First-principles data

sinoite (Si2N2O), substitutional F on the O site neighboring substitutional P on the Si site, charge +1, spin 1/2, about C1 symmetry, nucleus: N with 1 P at 1.64 Å and 2 Si at 1.76 to 1.78 Å, 1.64 Å from the atom with the most spin by r²SCAN on HSE06 geometries → ¹⁴N quadrupole coupling constant e²qQ/h -2.51 MHz, Voronoi spin population of the atom 0.135 electrons
α-cristobalite SiO2(101) surface with a single-silanol density of 4.9 nm⁻², reaction O-Fe(iPr-amd)* + NH3 → O-Fe(NH2)* + HiPr-amd (co-reactant's ligand exchange; following O-H* + Fe(iPr-amd)2 → O-Fe(iPr-amd)* + HiPr-amd; the grafted Fe is bonded to one O and one OH of the surface; iPr-amd = N,N'-diisopropylacetamidinato), 1.63 nm² cell by RPBE//r²SCAN+rVV10 (remark: not checked against measurements) → binding energy before reaction (negative if bound) -0.47 eV, ΔE_rxn from the separated reactants to the separated products 0.11 eV, best-site reaction energy including product desorption, from separated reactants to separated products (best of the sites found) -0.06 eV, reaction energy from separated reactants to adsorbed products, before desorption 0.03 eV, ΔE_des of the gaseous product 0.08 eV
MgZn7Se8 in F-43m, cubic, substitutional Zr on the Zn site, an ordered alloy, on the 4b site with 4 Se neighbours at a mean 2.47 Å by DD-RSH-CAM → ZPL for capture of a valence-band hole (initial charge state +1) 1.63 eV, Franck-Condon shift d_FC for capture of a hole by a center of charge +1 0.35 eV, mean phonon energy E_ph for capture of a hole by the +1 charge state 26 meV, lower bound on the electron–phonon coupling strength (Huang–Rhys S) for hole capture at defect charge +1 13.5, classical hole capture barrier from the configuration coordinate diagram (initial charge +1) 1.18 eV, vertical emission energy for radiative hole capture by the +1 state 1.28 eV
a-InGaO (In:Ga = 2:1), In atom (bonded to 7 O; 3.62 Å from the defect) at interstitial H (charge -1; as H on metal; nearest metals In at 2.0 Å, In at 2.0 Å, Ga at 3.0 Å, Ga at 3.2 Å and In at 3.5 Å) by r2SCAN meta-GGA (remark: such values missed their lab check, which had only other elements; a learned potential made the glass; usually not the lowest form at this charge; includes a lasting rearrangement of the glass) → C_Q(¹¹⁵In) 110 MHz, EFG asymmetry parameter η 0.69
cubic InP in F-43m, cubic, antisite P on the In sublattice neighboring substitutional Se on the P site, charge +1, C3v symmetry by r2SCAN meta-GGA → average P–P bond length over 3 bonds to the defect P in a 64-site supercell with one k-point 2.269 angstrom, total spin moment m_spin 0 μB
amorphous In-Zn oxide (In:Zn = 1:2), Zn atom (bonded to 5 O; 2.45 Å from the defect) at interstitial H (charge +1; as a hydroxyl; nearest metals Zn at 2.5 Å, Zn at 2.6 Å, Zn at 2.6 Å, Zn at 2.7 Å and Zn at 2.9 Å) by LAK on r²SCAN geometries (remark: such values missed their lab check; a learned potential made the glass) → QCC C_Q for Zn-67 -23.6 MHz
interstitial In in amorphous Mo2C, relaxed from the largest voids, mean over sites by RPBE on r²SCAN geometries (remark: not checked against measurements; a learned potential made the glass) → dissolution energy relative to bulk In 2.32 eV
amorphous In-Ga-Zn-O (In:Ga:Zn = 1:3:6), O atom (bonded to 1 Ga and 2 Zn; 3.28 Å from the defect) at interstitial H (charge -1; as H on metal; nearest metals Zn at 1.7 Å, Ga at 1.9 Å, Zn at 2.1 Å, Ga at 2.4 Å and Zn at 2.9 Å) by r2SCAN meta-GGA (remark: such values missed their lab check; a learned potential made the glass; usually not the lowest form at this charge) → ¹⁷O quadrupolar coupling constant C_Q 3.94 MHz, EFG asymmetry parameter η 0.52
association complex formed by BBr3 and Al(C2H5)3 in the gas phase before they exchange ligands to yield BBr2CH2CH3 and Al(C2H5)2Br, singlet by PBE0-D3(BJ)//ωB97X-D3(BJ) (remark: not checked against measurements) → H(298 K) − ΣH(free reactants, 298 K) -36.1 kJ mol⁻¹
6-layer stack of BN in Ab Bc Ca Ab Ca Bc stacking, sites lettered from the bottom, anions in capitals by DFT-LDA (remark: not checked against measurements; the LDA lacks long-range dispersion) → layer-layer binding energy per vdW interface 10.27 meV/Å²
α-Al2O3 in R-3c, C on O's site next to Zn on Al's site, charge +2, C1 symmetry, local vibrational mode: the highest of 2 by RPBE at r²SCAN's lattice (remark: its lab check passed, but had no case like this) → ω_harm 1001 cm-1
monoclinic HfO2 in P21/c, monoclinic, substitutional Al on the Hf site neighboring substitutional Lu on the Hf site, charge -1, spin 1/2, about C1 symmetry, nucleus: Hf with 7 O at 2.02 to 2.30 Å, 2.14 Å from the atom with the most spin by HSE06 hybrid DFT (remark: this charge is never the stable one; the isotropic part lacks core polarization) → ¹⁷⁷Hf HFC principal value A_ii (lowest in magnitude) -21.6 MHz, intermediate-magnitude principal value of the ¹⁷⁷Hf hyperfine tensor -23.7 MHz, largest-magnitude principal value of the ¹⁷⁷Hf hyperfine tensor -24.9 MHz
glassy Al2SiO5, reaction Al-O + HCl → Al-Cl + H-O of one molecule with one Al-O bond, at the bond with the lowest transition state found by r²SCAN+rVV10 (remark: barely checked against measurements; a learned potential made the glass; probably about 0.2 eV too low, to judge by coupled cluster on molecules; the search is unsure in glasses with a metal; the molecule may have easier ways to react) → barrier to reaction from the molecule's energetically most favourable state beside the bond 0.35 eV
HfZrO4 in Pc, monoclinic, substitutional Sc on the Hf site neighboring H in an interstitial position, polar orthorhombic phase, Hf and Zr in alternate (001) planes, charge -1, spin 1/2, about C1 symmetry, nucleus: Zr with 7 O at 2.06 to 2.30 Å, with the most spin by r²SCAN on HSE06 geometries (remark: hardly checked against measurements for such a metal; this charge is never the stable one; the orbital term is left out, and may be large; the isotropic part lacks core polarization; in a test radical the isotropic part was over 25% off the all-electron value) → ⁹¹Zr anisotropic hyperfine coupling constant b (A∥ = a + 2b) -14.6 MHz
beta-Ga2O3 in C2/m, monoclinic, substitutional Pt on the Ga site, charge 0, spin 1/2, on the Ga site with 6 O at a mean 2.00 Å, about C1 symmetry, nucleus: Ga with 6 O at 1.93 to 2.13 Å, 3.13 Å from the atom with the most spin by PBEsol on HSE06 geometries → e²qQ/h for ⁶⁹Ga 15.6 MHz, Voronoi spin population of the atom -0.001 electrons
acac dissociation from adsorbed Rh(acac)(CO)2 into Rh(CO)2* + acac* on Zn-precovered Rh(111) (15.9 Zn/nm²), 1.57 nm² cell, acac: acetylacetonate by optB88-vdW//rev-vdW-DF2 (remark: the same calculation in rev-vdW-DF2 missed its lab check on clean surfaces' barriers; the saddle is mainly another motion than the bond's breaking; it binds differently on the clean surface) → transition-state energy relative to that on the clean surface, both referenced to the gas phase 1.45 eV
reaction MoOCl4* + H* → MoOCl3* + HCl* on Si-terminated Mo3Si(110) precovered with 14.8 H per nm², 1.35 nm² cell by RPBE//rev-vdW-DF2 (remark: the layer rearranges into a higher form than its reference, and a lower one may exist; it may split as it lands; the barrier may be too high, as the path starts above the reactants' lowest state; the barrier may be too low, as DFT didn't follow the whole path) → activation energy relative to the separately adsorbed reactants 1.69 eV
GaN with dual cation substitution by Mg (12.5%) and Sn (12.5%) in the layered-hexagonal (h-BN-type) phase, layers held planar, stress-free, one quasi-random Ga36Mg6Sn6N48 cell by r2SCAN meta-GGA (remark: not checked against measurements) → energy referenced to the wurtzite polymorph 374.8 meV per formula unit
diamond (C), Pt on a lattice site, charge -1, 3 unpaired electrons by HSE06 (partly with r²SCAN force constants) + T-matrix (remark: not checked against measurements; leaves out scattering by the defect's spin or reorientation; from a small supercell, whose images affect the defect strongly) → frequency of the lowest phonon-scattering resonance, sharp or broad, determined from scattering phase shifts 4.7 THz
amorphous In-Ga-Zn oxide (In:Ga:Zn = 2:1:2), O atom (bonded to 2 In and 1 Zn; 3.21 Å from the defect) at interstitial H (charge -1; as H on metal; nearest metals Zn at 1.7 Å, Ga at 2.0 Å, Zn at 2.0 Å, Ga at 3.1 Å and Zn at 3.2 Å) by r2SCAN meta-GGA (remark: not checked against measurements; a learned potential made the glass; usually not the lowest form at this charge; without the cell's charged background, about 0.2 eV higher per unit of positive charge; with the core hole its sign may differ) → O 1s XPS binding energy shift (initial-state approximation) referenced to the mean of all O sites in the defect-free film -0.48 eV, defect-induced initial-state shift in the O 1s binding energy of the same atom 0.26 eV
interstitial Pd in amorphous Ru80P20, relaxed from the largest voids, mean over sites by r2SCAN meta-GGA (remark: not checked against measurements; a learned potential made the glass) → dissolution energy relative to bulk Pd 0.98 eV
SiHF(a) → SiH(a) + F(a) on CoSi2(110)-Co/Si by rev-vdW-DF2 → length of the breaking F-Si bond in the transition state 1.97 angstrom, magnitude of the imaginary frequency at the transition state in the rigid-slab approximation 128 cm-1, Bader charge on the adsorbate in the transition state (net) -0.41 e, ZPE correction to the forward barrier -0.04 eV
pair of nitrogen atoms replacing neighboring selenium atoms on opposite faces of a free-standing 2H-phase MoSe2 monolayer by r²SCAN+rVV10 (remark: not checked against measurements) → formation energy of the neutral defect relative to gas-phase N2 and solid Se 2.71 eV
Aurivillius-phase SrBi2Ta2O9 in Cmc21, orthorhombic, substitutional Cd on the Ta site, with the pure elements as reservoirs by r²SCAN with HSE06 band edges (remark: not checked against measurements) → ΔH_f (E_F = E_VBM + E_g/2) 9.39 eV, most stable charge state with the Fermi level at midgap -3 e
Ge diffusion along the coincidence interface of Rh(111) with Al-terminated α-Al2O3(0001), matched at 3:1 surface cells, rotated by 30°, Al2O3 strained by -2.2% and -2.2% by RPBE (remark: the same calculation in r2SCAN missed its lab check; an idealized interface; the cell's two interfaces act on each other across the thin layer) → activation enthalpy of diffusion in the [-101] direction, including any defect formation enthalpy 1.80 eV, activation enthalpy of diffusion in the [1-21] direction, including any defect formation enthalpy 1.80 eV, activation energy in the easiest direction minus the bulk value -1.06 eV, segregation-corrected activation energy difference, Q_gb + E_seg − Q_bulk (easiest direction) -1.36 eV
perovskite BaTiO3 with 1 Y for Ba and 1 Al for Ti in 8 formula units, one quasi-random cell, stress-free, space group Cm, pseudocubic axes a ≤ b ≤ c by DFT-LDA (remark: the same calculation in PBEsol on the r2SCAN+rVV10 structure missed its lab check) → high-frequency dielectric constant along a 6.14, clamped-ion permittivity along the b axis 6.14, optical-frequency dielectric constant for E ∥ c 5.85
reaction Hacac* → acac* + H* on Al/Cu-terminated θ-CuAl2(101), Hacac: acetylacetone (enol), acac: acetylacetonate by RPBE//rev-vdW-DF2 → energy of the activated complex relative to the reactant in the gas phase 0.28 eV
(0001)-oriented wurtzite-type Zn0.67Mg0.33O between Ru(0001) electrodes at zero bias, 8 cation planes thick, ordered alloy with zigzag chains of the rarer cation, hcp Ru strained to fit the film, abrupt single-domain model, at the interface that the polarization points away from by r²SCAN+rVV10 (remark: not checked against measurements) → area-normalised count of contacts from film magnesium to electrode ruthenium 7.3 per nm², shortest distance from a film magnesium atom to an electrode ruthenium atom 2.88 angstrom, interatomic distance averaged over Mg(film)···Ru(electrode) contacts 3.10 angstrom
Ni2Al3 in P-3m1, trigonal, I_i migration, at rest I takes a site of Al and pushes that atom out by r2SCAN meta-GGA (remark: not checked against measurements; the lowest interstitial has a host atom off its site, which may take a high barrier to reach; in the undisturbed crystal it would dissolve less, bind to vacancies much more strongly and perhaps move faster; reaching this path from the most stable site may cost more) → diffusion barrier along [001] without ZPE correction 1.52 eV, migration energy E_m along [001] including zero-point energy 1.51 eV
clean Si(111)-2×2 with adatoms, reaction SbCl3(g) → SbCl2* + Cl* (dissociative adsorption; SbCl2 goes to the Si rest atom and Cl to the Si adatom) at an adatom and the nearest rest atom (bare Si and bare Si), 1.54 nm² cell by HSE06-D3(BJ)//r²SCAN+rVV10 (remark: not checked against measurements) → binding energy before reaction (negative if bound) -1.03 eV, reaction energy at the most stable site found, from separated reactants to product -3.10 eV
m-ZrO2(-111) carrying 2.3 terminal OH/nm², 2.3 bridging OH/nm² and 2.3 H2O/nm², reaction O-H* + Hf(NEtMe)4 → O-Hf(NEtMe)3* + HNEtMe (first ligand exchange), 1.33 nm² cell by ωB97M-V//r²SCAN+rVV10 (remark: r2SCAN+rVV10 missed its lab check on barriers; a higher saddle may lie on the way; the path ends above the lowest product, and the step's own rise may be far lower; the saddle covers only a later part of the step) → maximum uphill energy along the full pathway through desorption, from any state to any later one 0.64 eV
IrAl in Pm-3m, cubic, Br in an interstitial position, most stable site, Br taken from Br2 gas by PBEsol on rescaled r²SCAN geometries (remark: not checked against measurements; the real crystal is probably full of vacancies, unlike this ideal one; the small cell strains the interstitial, raising its energy) → E_sol (no ZPE) 10.11 eV, solution energy including r2SCAN zero-point energy 10.15 eV